Computed values

Crystal  Space group  System  Functional  Remark  Result
the reaction CuI* + Si(CH3)3* → Cu* + SiI(CH3)3* on Cu(111)  -  -  rev-vdW-DF2  this method missed its lab check; close to its periodic image, so may depend on the cell's size; the saddle is only one stage's, and another may be higher; DFT didn't follow the whole path  activation barrier with respect to the separately adsorbed reactants 1.38 eV
non-crystalline InGaZnO4 formed by cooling at 270 kelvin per picosecond  -  In atom (bonded to 5 O at 2.07 to 2.36 Å), defect-free, melt-quenched sample 1  HSE06 on r2SCAN geometries  such values missed their lab check, which had only other elements; a learned potential made the glass; the sign means little, as η is near 1  indium-115 quadrupolar coupling C_Q -130 MHz
the gas-phase dissociative ionization e⁻ + Ni(CO)3(CNMe) → Ni(CO)3 + CNMe⁺ + 2 e⁻  -  CNMe: methyl isocyanide  ωB97M-V//ωB97X-D3(BJ)  not checked against measurements  reaction threshold energy from thermochemistry at 0 K 12.53 eV
α-molybdenum disilicide  I4/mmm, No. 139  -  PBEsol + Boltzmann transport  the same calculation in r2SCAN missed its lab check  a-axis phonon-limited resistivity at 373 K 24.0 μΩ-cm; phonon-limited electrical resistivity along c at 373 K 16.3 μΩ-cm; direction-averaged phonon-limited resistivity at 373 K 20.7 μΩ-cm
the aqueous cleavage of the Sn-O bond of Sn(OH)3-OGa(OH)2(H2O) (a cluster model of an oxide of In, Ga, Zn or Sn, such as IGZO or ITO) by F⁻  -  3 further explicit waters, etchant at 1 mol/L, a path on which the metal first binds the new group  PBE0-D3(BJ)/SMD//B3LYP-D4  this method missed its lab check; includes the metal's uptake of water; the metal may hold too few waters; forms with a further bridge, which can be much lower, were left out  ΔG_RC relative to isolated reactants (T = 25 °C) -56.2 kJ/mol; relative Gibbs energy of TS1 (Sn-F bond forming and H transfer, 25 °C, separated reactants taken as zero) -23.5 kJ/mol; ΔG of the intermediate vs. separated reactants (bond intact, new ligand other than H2O on the metal, 25 °C) -73.8 kJ/mol; G_rel(TS2) at 25 °C (Sn–O bond rupture, isolated reactants = 0) -30.6 kJ/mol; G(product complex) − G(separated reactants) at 25 °C -59.6 kJ/mol
ScRuSi  P-62m  r2SCAN structure  r2SCAN + spin-orbit coupling  -  mean Fermi velocity v_F 4.44 ×10⁵ m/s
polar orthorhombic (Pca21) Hf0.5Zr0.5O2 with Sr on 6.25% of the cation sites and compensating vacancies on 3.12% of the O sites  -  (111) film at 0% biaxial strain, one quasi-random Hf15Zr15Sr2O62 cell  LDA  not checked against measurements  cell parameter a 5.215 angstrom; lattice constant b 5.003 angstrom; c-axis lattice parameter 5.064 angstrom
α-quartz silica  P3221, No. 154  F_O–P_Si center, charge -1, spin 1/2, about C1 symmetry, nucleus: O with 1 Si at 1.61 Å and 1 P at 1.62 Å, 1.62 Å from the atom with the most spin  DD-PBE0 on HSE06 geometries  this charge is never the stable one  isotropic part of the ¹⁷O hyperfine tensor -4.37 MHz; ¹⁷O dipolar hyperfine coupling T (A∥ = a_iso + 2T) -3.69 MHz; nuclear quadrupole coupling constant of ¹⁷O -7.49 MHz; Voronoi atomic spin population ρ 0.025 electrons
I/C54-TiSi2(111) adlayer system with atomic I on the Si termination  -  1.36 nm² of surface per periodic cell  rev-vdW-DF2  not checked against measurements  integral formation energy per adsorbate at 0.7 nm⁻², referred to gaseous I2 -1.34 eV; integral formation energy per adsorbate at 2.2 nm⁻², referred to gaseous I2 -1.34 eV; integral formation energy per adsorbate at 3.7 nm⁻², referred to gaseous I2 -1.35 eV; integral formation energy per adsorbate at 4.4 nm⁻², referred to gaseous I2 -1.35 eV; integral formation energy per adsorbate at 5.1 nm⁻², referred to gaseous I2 -1.27 eV; integral formation energy per adsorbate at 5.9 nm⁻², referred to gaseous I2 -1.23 eV
gaseous MoH5  -  name: molybdenum pentahydride  binary-encounter-Bethe (BEB) theory on Hartree-Fock orbitals with an ωB97M-V threshold  not checked against measurements; Hartree-Fock's electronic state may differ from DFT's  total ionisation cross section σ_ion for 70 eV electrons 7.54 Å²; total ionisation cross section σ_ion for 100 eV electrons 7.19 Å²; total ionisation cross section σ_ion for 200 eV electrons 5.58 Å²; total ionisation cross section σ_ion for 500 eV electrons 3.23 Å²; total ionisation cross section σ_ion for 1000 eV electrons 1.95 Å²
wurtzite gallium nitride  P63mc, No. 186  point defect Sb_N, total magnetic moment 1 μB for q = +3 and 2 μB for q = +2  DD-r2SCAN  the spin is unsure; one vibration describes it poorly; such values missed their lab check  Huang–Rhys factor for lattice relaxation after the charge-state change +2 → +3, evaluated in charge state +3 19; ħΩ (charge +3, +3/+2 configuration coordinate) 27 meV; Huang–Rhys factor for lattice relaxation after the charge-state change +3 → +2, evaluated in charge state +2 65; ħΩ (charge +2, +3/+2 configuration coordinate) 30 meV; PL FWHM (0 K, electron capture, initial charge +3) 0.42 eV
free pair of neutral oxygen and magnesium atoms  -  lowest electronic state found, relative to the separated-atom limit  scalar-relativistic Hartree-Fock  not checked against measurements  interatomic potential at 0.3 Å 1026.5 eV; interatomic potential at 0.35 Å 709.7 eV; interatomic potential at 0.4 Å 499.2 eV; interatomic potential at 0.45 Å 357.8 eV; interatomic potential at 0.5 Å 261.4 eV; interatomic potential at 0.6 Å 147.9 eV
La on Hf's site in a stack of amorphous HfO2 and amorphous SiO2 between TiN(001) electrodes with 1.7 more O per nm²  -  2.9 Å from the electrode's outer plane at interface 1 (with the amorphous HfO2), at a site bonded to 1 N + 6 O, 8.6×10¹³ per cm²  HSE06  one site in one model; includes a wider rearrangement of the stack; a hybrid's energy for a metal is a doubtful reference; not checked against measurements  formation energy for an electron chemical potential equal to the electrode Fermi level, using double-hcp La and hcp Hf as elemental references 0.78 eV
amorphous In-Ga-O with In:Ga = 1:5  -  O atom (bonded to 3 Ga; 3.59 Å from the defect) at interstitial H (charge -1; as H on metal; nearest metals Ga at 1.6 Å, In at 2.5 Å, Ga at 3.0 Å, Ga at 3.2 Å and Ga at 3.5 Å)  r2SCAN  not checked against measurements; a learned potential made the glass; usually not the lowest form at this charge; without the cell's charged background, about 0.2 eV higher per unit of positive charge; with the core hole its sign may differ  O 1s binding energy shift in the initial-state approximation, relative to the O mean in the pristine film -0.35 eV; O 1s binding energy shift without final-state effects, relative to the same atom in the absence of the defect -0.09 eV
interstitial chlorine in amorphous indium gallium zinc oxide (In:Ga:Zn = 10:1:1)  -  at a site where it rests at charge -1 as a chloride ion, with Cl bonded to In at 2.65 Å, In at 2.69 Å, In at 2.99 Å, In at 3.00 Å, Fermi level at the conduction band minimum, against ½Cl2  HSE06 (relaxed in HSE06)  a learned potential made the glass; not checked against measurements; one site in one model  E_form, charge state -1 -0.60 eV
Al6Re  Cmcm, No. 63  point defect v_Al  RPBE + transition-state theory with r2SCAN vibrations  the same calculation in r2SCAN missed its lab check on diffusion in compounds  log₁₀ of the defect's own diffusivity parallel to b (cm²/s, not multiplied by defect concentration) at 300 °C -6.4
the aqueous cleavage of the Si-O bond of SiF2-O in the ring SiF2O(SiH2O)3 (a cluster model of SiO2) by F⁻  -  3 further explicit waters, etchant at 1 mol/L, associative path  B3LYP-D4/C-PCM  this method missed its lab check  increase in Gibbs energy at 25 °C across the pair of points setting the barrier in ωB97M-V 48.8 kJ/mol
H(ads) on Rh(111) with an existing CO coverage of 7.9 nm⁻²  -  1.01 nm² of surface per periodic cell  r2SCAN+rVV10//rev-vdW-DF2  the same calculation in rev-vdW-DF2 missed its lab check on clean surfaces; the slab's lower magnetic state isn't used  energy of formation from H2(g) -0.46 eV; change in adsorbate binding energy from the clean surface (positive = weakened, negative = strengthened) 0.17 eV
gas-phase dissociative electron attachment e⁻ + mmp → Me2CO + CH2OMe⁻ (rearranged)  -  parent molecule: 1-methoxy-2-methyl-2-propoxyl radical  r2SCAN-D4//ωB97X-D3(BJ)  not checked against measurements  reaction threshold energy from thermochemistry at 0 K -1.68 eV
gas-phase dissociative electron attachment e⁻ + AlMe2(CH2tBu) → AlMe(CH2tBu)⁻ + CH3  -  -  ωB97M-V//ωB97X-D3(BJ)  not checked against measurements  reaction threshold energy from thermochemistry at 0 K 2.60 eV
gas-phase electron-impact dissociative ionization ZrClBr3 + e⁻ → Br⁺ + ZrClBr2 + 2e⁻  -  -  ωB97M-V//ωB97X-D3(BJ)  not checked against measurements  reaction threshold energy from thermochemistry at 0 K 15.78 eV
surface reaction MoO2(NH)Br(ads) → MoO2(NH)(ads) + Br(ads) on the Mo/N-terminated (001) plane of β-Mo2N  -  -  rev-vdW-DF2  this method puts whole depositions too far uphill; the program warned about an electronic state  ΔE_rxn (species adsorbed separately) -0.07 eV
breakdown of CCO already adsorbed on nickel (111) into CO* and adsorbed C  -  -  harmonic transition-state theory on RPBE//rev-vdW-DF2  -  log10(k_f/s⁻¹) at 200 °C 1.1; log10(k_f/s⁻¹) at 300 °C 3.1; log10(k_f/s⁻¹) at 400 °C 4.5; log10 of the backward rate constant in site⁻¹ s⁻¹ at 300 °C and unit coverages 3.2
Al2O3 on (0001) Al0.25Ga0.75N  -  O atom (bonded to 3 Al at 1.71 to 1.87 Å; 2.9 Å from the defect's centre; 5.1 Å into the amorphous Al2O3 from the interface at the Ga face (0001) of Al0.25Ga0.75N) at an O vacancy (charge +2; 4.8 Å into the amorphous Al2O3 from the interface at the Ga face (0001) of Al0.25Ga0.75N) in a stack  PBEsol ΔSCF on HSE06 geometries  atoms' shifts narrowly missed their lab check; one small model of the interface; the glass has partly ordered; includes a wider rearrangement of the stack  O 1s chemical shift relative to the same atom in the absence of the defect 1.39 eV; O 1s binding-energy shift excluding final-state screening, vs. the same atom with no defect 1.15 eV; contribution of final-state screening to the oxygen 1s XPS shift compared with the same atom without the defect 0.24 eV